DFT results

LiHF (space group C2/m) by PBEsol (remark: doubtful) → c lattice constant 6.931 Å, conventional unit-cell parameter β 102.5 deg